Simulation summary

hcp Co (space group P6<sub>3</sub>/mmc), sheared by +1.5% between the [1-100] and [0001] axes by DFT (PBEsol) (remark: without LO-TO splitting) -> maximum zone-center phonon frequency (no LO-TO splitting) 267 cm-1
Mo<sub>3</sub>S<sub>2</sub>SeTe<sub>3</sub> (space group Cm), under an applied pressure of 4 GPa by PET-OMAD-S+D3(BJ) (machine-learned potential) (remark: without LO-TO splitting) -> maximum zone-center phonon frequency (no LO-TO splitting) 418 cm-1
Rh<sub>3</sub>CoO<sub>8</sub> (space group R-3m) by rVV10 (remark: without LO-TO splitting) -> maximum zone-center phonon frequency (no LO-TO splitting) 523 cm-1
MgY2Ag (space group P4/mmm) by hybrid DFT (HSE06) (remark: without LO-TO splitting) -> maximum zone-center phonon frequency (no LO-TO splitting) 228 cm-1
In<sub>2</sub>Al<sub>4</sub>P<sub>5</sub>Bi (space group P3m1) by DFT (PBEsol) (remark: without LO-TO splitting) -> maximum zone-center phonon frequency (no LO-TO splitting) 431 cm-1
Al5P3Sb2 (space group R3m) by DFT (r2SCAN) (remark: without LO-TO splitting) -> maximum zone-center phonon frequency (no LO-TO splitting) 451 cm-1
WMoIrCo (space group Pmmm), on the lattice of WMoIrPt by hybrid DFT (HSE06) (remark: without LO-TO splitting) -> maximum zone-center phonon frequency (no LO-TO splitting) 236 cm-1
AlIn<sub>3</sub>P<sub>4</sub> (space group R3m) by DFT (PBEsol) (remark: without LO-TO splitting) -> maximum zone-center phonon frequency (no LO-TO splitting) 429 cm-1
In<sub>3</sub>C<sub>2</sub> (space group R-3m) by DFT (r2SCAN) (remark: without LO-TO splitting) -> maximum zone-center phonon frequency (no LO-TO splitting) 433 cm-1
AgAcPH (space group P4/nmm), +3.6% shear strain between [100] and [001] by SevenNet-0 (machine-learned potential) (remark: without LO-TO splitting) -> maximum zone-center phonon frequency (no LO-TO splitting) 916 cm-1
PtIrWV (space group Pmmm) by DFT (PBEsol) (remark: without LO-TO splitting) -> maximum zone-center phonon frequency (no LO-TO splitting) 242 cm-1
ThCr2Si2-type SrCo2Si2 (space group I4/mmm) by PET-OMat-S (machine-learned potential) (remark: without LO-TO splitting) -> maximum zone-center phonon frequency (no LO-TO splitting) 382 cm-1
Al<sub>3</sub>Ca<sub>2</sub>Ge (space group P-6m2) by DFT (PBEsol) (remark: without LO-TO splitting) -> maximum zone-center phonon frequency (no LO-TO splitting) 407 cm-1
MnCu2Sb (space group Fm-3m) by hybrid DFT (HSE06) (remark: without LO-TO splitting) -> maximum zone-center phonon frequency (no LO-TO splitting) 147 cm-1
Ga<sub>3</sub>Co<sub>2</sub>Ti<sub>3</sub> (space group P-62m) by hybrid DFT (HSE06) (remark: without LO-TO splitting) -> maximum zone-center phonon frequency (no LO-TO splitting) 298 cm-1
Ca2Cu3Sn (space group R-3m) by SevenNet-l3i5 (machine-learned potential) (remark: without LO-TO splitting) -> maximum zone-center phonon frequency (no LO-TO splitting) 184 cm-1
YLa<sub>3</sub>S<sub>4</sub> (space group Cmmm) by DFT (PBEsol) (remark: without LO-TO splitting) -> maximum zone-center phonon frequency (no LO-TO splitting) 286 cm-1
AlSc<sub>2</sub>YN<sub>4</sub> (space group Pmmm) by PET-OMAD-S (machine-learned potential) (remark: without LO-TO splitting) -> maximum zone-center phonon frequency (no LO-TO splitting) 648 cm-1
VTlBa<sub>2</sub>O<sub>6</sub> (space group I4/m) by DFT (r2SCAN) (remark: doubtful; without LO-TO splitting) -> maximum zone-center phonon frequency (no LO-TO splitting) 749 cm-1
In<sub>2</sub>MnV (space group F-43m) by DFT (PBEsol) (remark: doubtful; without LO-TO splitting) -> maximum zone-center phonon frequency (no LO-TO splitting) 178 cm-1
Ga<sub>4</sub>PN<sub>2</sub>Sb (space group R3m) by DFT (r2SCAN) (remark: doubtful: the cells may differ in a second way, such as a distortion that only some of them made, so their differences needn't come from the stated change; without LO-TO splitting) -> maximum zone-center phonon frequency (no LO-TO splitting) 701 cm-1
W<sub>2</sub>VZr (space group P4/mmm) by SevenNet-l3i5 (machine-learned potential) (remark: doubtful: it relaxed to a cell whose proportions differ from the given one's by over 8%; without LO-TO splitting) -> maximum zone-center phonon frequency (no LO-TO splitting) 292 cm-1
Sc<sub>2</sub>GeS<sub>4</sub> (space group R-3m), at the lattice parameters of Sc<sub>2</sub>GeSe<sub>4</sub> by r²SCAN+D3(BJ) (remark: without LO-TO splitting) -> maximum zone-center phonon frequency (no LO-TO splitting) 346 cm-1
Sn<sub>2</sub>Pb<sub>2</sub>MgS<sub>5</sub> (space group Imm2) by MACE-MPA-0 (machine-learned potential) (remark: without LO-TO splitting) -> maximum zone-center phonon frequency (no LO-TO splitting) 270 cm-1